DFT results

| Crystal | Space group | System | Method | Remark | Result |
|---|---|---|---|---|---|
| Mg₂HfTiP₃N | C2/m, #12 | - | PBEsol | doubtful: the cell and its end members may not have kept one structure | excess enthalpy over a mechanical mixture of P-1 Mg₂HfTiN₄ and P-1 Mg₂HfTiP₄ 242.3 meV atom⁻¹ |
| Ba3Ir4In4 | I-42m | neutral Ir vacancy, 33-atom cell, from the pure elements | HSE06 | doubtful: it includes the strain energy of another functional's geometry | energy of formation 0.90 eV |
| SrCu12 | C2/m | neutral Cu vacancy (12-fold site), 26-atom cell | r2SCAN | - | electronic DOS in a window of about ±0.4 eV centered on the Fermi energy 0.321 states/eV per atom |
| LuIrAl | P-62m, #189 | (10-10)-oriented surface, t_film = 17.9 Å | TASK | - | workfunction 2.77 eV |
| Ba₂InGaO₅ | Cm, #8 | - | r2SCAN | - | formation energy -2.37 eV/atom |
| NiS2 | - | (100) film, about 9 Å thick, with O for the outermost S | PBEsol | - | electronic DOS in a window of about ±0.2 eV centered on the Fermi energy 0.622 states/eV per atom |
| double perovskite Ca₂AlTaO₆ | - | oxygen-site sulfur (SO) (site 1 of 3), sublattice concentration 1/24 | r2SCAN+D3(BJ) | - | substitution energy 4.90 eV |
| KCoCl3 | P63/mmc | (10-10) surface, 11.8 Å film | PBEsol | - | electronic DOS in a window of about ±0.2 eV centered on the Fermi energy 0.848 states/eV per atom; spin polarisation of the electronic states near the Fermi level -94.44 %; maximum site-projected spin moment 2.451 Bohr magnetons |
| SrCaRh2Ge2 | P4mm | Pb substituting for Ge (site 2 of 2), 25% Pb | r2SCAN | - | unit-cell parameter a 4.305 Å; mean dopant–neighbour distance over the 4 closest atoms 2.744 Å; lattice volume change on a per-atom basis 3.368 % |
| Sc₄CoNi₃ | P4/mmm, #123 | nickel-site iron (FeNi) (site 2 of 2), sublattice concentration 1/12 | PBEsol | - | unit-cell parameter a 3.093 Å; c 12.54 Å; mean dopant–neighbour distance over the 8 closest atoms 2.678 Å; lattice volume change on a per-atom basis -0.363 % |
| BaAgSeF | P4/nmm, #129 | - | r2SCAN | - | V/N 22.5 Å³ per atom |
| Ti₈CN₃ | P-4m2, #115 | neutral nitrogen-site vacancy (VN) (site 2 of 2), relative to the pure elements, supercell of 24 atoms | PBEsol | - | energy of formation 5.06 eV |